Simulation summary

Au2Ag3Zn6 (space group C2/m), (100) surface, 12.5 Å film; HSE06; density of states within about 0.2 eV of the Fermi level: 0.344 states/eV per atom
PtPd8Sn2, (001) film, about 12 Å thick (on the ordered crystal's own axes), with Ni for the outermost Pd; HSE12s; density of states within about 0.2 eV of the Fermi level: 0.331 states/eV per atom; spin polarisation near the Fermi level: -16.71 %; largest spin moment on one atom: 1.736 μB
Nb1 Ni3 (space group P6$_3$/mmc), (0001) surface plane, 8.5 Å thick; PBEsol; density of states within about 0.2 eV of the Fermi level: 0.695 states/eV per atom
Ir1 Pt1 Rh2 (space group P4/mmm); TM; density of states within about 0.2 eV of the Fermi level: 1.085 states/eV per atom; mean Fermi velocity: 4.683 10⁵ m/s
L12-ordered AgCu$_3$, (111) surface plane, 8.6 Å thick; WC; density of states within about 0.2 eV of the Fermi level: 0.269 states/eV per atom
CoCuAl2 (space group Fm-3m), (110) surface, 10.2 Å film; r2SCAN; density of states within about 0.2 eV of the Fermi level: 0.576 states/eV per atom
Ga1 Ir1 Rh1 Zn1 (space group F$\bar{4}$3m), (110) surface plane, 4.2 Å thick; HSE12; density of states within about 0.2 eV of the Fermi level: 0.296 states/eV per atom
La6 P1 S5 (space group C2/m), (010) surface plane, 18.6 Å thick; r²SCAN+SOC; density of states within about 0.2 eV of the Fermi level: 0.458 states/eV per atom
Ca1 In2 Ir4 Sn4, slab cut parallel to the (001) plane, ca. 14 Å thick, in the ordered crystal's own setting; MS-B86bl; density of states within about 0.2 eV of the Fermi level: 0.446 states/eV per atom
Fe1 Pd1 Sb4 (space group P2$_1$/c), (010) surface plane, 6.4 Å thick; r2SCAN (remark: doubtful: the cells may differ in a second way, such as a distortion that only some of them made, so their differences needn't come from the stated change); density of states within about 0.2 eV of the Fermi level: 0.418 states/eV per atom
chromium tetraphosphide (CrP$_4$) (space group C2/c); vdW-DF2; density of states within about 0.2 eV of the Fermi level: 0.146 states/eV per atom
Ru2 Si1 (space group C2/m), (001) surface plane, 5.4 Å thick; HSE12s; density of states within about 0.2 eV of the Fermi level: 0.502 states/eV per atom
ScZrP2 (space group P4/mmm); LDA+SOC; density of states within about 0.2 eV of the Fermi level: 0.360 states/eV per atom; mean Fermi velocity: 6.867 10⁵ m/s
Fe1 Ta1 Zr2, slab cut parallel to the (110) plane, thickness ~9 Å, Ru replacing the outermost Fe atoms; HSE06; density of states within about 0.2 eV of the Fermi level: 0.684 states/eV per atom
Bi1 Ta1 Ti2, slab cut parallel to the (110) plane, ~12 Å thick; SOGGA; density of states within about 0.2 eV of the Fermi level: 0.873 states/eV per atom
Ir1 Si1 Sr1 (space group P4/nmm), (100) surface plane, 6.1 Å thick; HSE06; density of states within about 0.2 eV of the Fermi level: 0.276 states/eV per atom
As1 Sc1 Te1 Y1 (space group R3m), (11$\bar{2}$0) surface plane, 4.0 Å thick; PBEsol; density of states within about 0.2 eV of the Fermi level: 0.855 states/eV per atom
Cr2 Mn1 (space group P$\bar{3}$m1), (10$\bar{1}$1) surface plane, 9.9 Å thick; vdW-DF3-opt1; density of states within about 0.2 eV of the Fermi level: 1.335 states/eV per atom
Ag1 Mn2 Pd6 (space group C2/m), (100) surface plane, 4.1 Å thick; r2SCAN (remark: not the ground state); density of states within about 0.2 eV of the Fermi level: 0.556 states/eV per atom; spin polarisation near the Fermi level: -33.87 %; largest spin moment on one atom: 4.357 μB
As1 La1 N1 Zn1 (space group P6$_3$mc), (11$\bar{2}$0) surface plane, 8.0 Å thick; HSE06; density of states within about 0.2 eV of the Fermi level: 0.440 states/eV per atom
ordered TiGe$_{0.5}$Si$_{1.5}$ (space group Pmm2), (110) surface plane, 4.5 Å thick; PBEsol; density of states within about 0.2 eV of the Fermi level: 0.655 states/eV per atom
Mn1 Nb1 Ru1 Ti1 (space group F$\bar{4}$3m), (110) surface plane, 6.5 Å thick; r²SCAN+rVV10 (remark: doubtful); density of states within about 0.2 eV of the Fermi level: 0.780 states/eV per atom; spin polarisation near the Fermi level: -26.82 %; largest spin moment on one atom: 3.588 μB
Hf2Au3, (110) film, about 7 Å thick, with Cu for the outermost Au; HSE06; density of states within about 0.2 eV of the Fermi level: 0.422 states/eV per atom; spin polarisation near the Fermi level: -9.10 %; largest spin moment on one atom: 0.264 μB
Co5 Pd1 (space group P$\bar{3}$m1), (10$\bar{1}$0) surface plane, 4.4 Å thick; HSE06 (remark: doubtful: the cells may be in different spin or electronic states, so their differences needn't come from the stated change); density of states within about 0.2 eV of the Fermi level: 0.263 states/eV per atom; spin polarisation near the Fermi level: -3.76 %; largest spin moment on one atom: 2.312 μB
O1 Sc2, slab cut parallel to the (101) plane, thickness ~12 Å, Lu replacing the outermost Sc atoms; HSE06; density of states within about 0.2 eV of the Fermi level: 0.572 states/eV per atom
AuAl (space group P4/nmm); rMS-RPBEl; density of states within about 0.2 eV of the Fermi level: 0.272 states/eV per atom; mean Fermi velocity: 8.323 10⁵ m/s
Mn1 Mo1 V2 (space group F$\bar{4}$3m); PBEsol; density of states within about 0.2 eV of the Fermi level: 0.545 states/eV per atom; mean Fermi velocity: 4.931 10⁵ m/s; shear modulus (Hill average): 98.50 GPa; Young's modulus (Hill average): 261.0 GPa; elastic constant C11: 446.4 GPa; elastic constant C12: 149.7 GPa
HfCoGe2 (space group P4/nmm); r2SCAN; density of states within about 0.2 eV of the Fermi level: 0.429 states/eV per atom
Cs1 Cu1 F3 (space group P4/mbm), (100) surface plane, 12.9 Å thick; LDA; density of states within about 0.2 eV of the Fermi level: 0.234 states/eV per atom; largest spin moment on one atom: 0.016 μB
Rh1 W1 (space group P4/mmm), (101) surface plane, 8.9 Å thick; r2SCAN; density of states within about 0.2 eV of the Fermi level: 0.897 states/eV per atom
CoPdNi3 (space group R3m), (11-20) surface, 3.8 Å film; LDA; density of states within about 0.2 eV of the Fermi level: 1.765 states/eV per atom; largest spin moment on one atom: 1.972 μB
Au2 Sb1 (space group P6$_3$/mmc), (11$\bar{2}$0) surface plane, 4.2 Å thick; r²SCAN+SOC (remark: doubtful); density of states within about 0.2 eV of the Fermi level: 0.540 states/eV per atom